1. Mg6SSe5 (space group C2/m, no. 12): DFT-PBEsol calculated max. energy gap near EF 1.873 eV, calculated gap between the highest occupied and lowest unoccupied levels 1.873 eV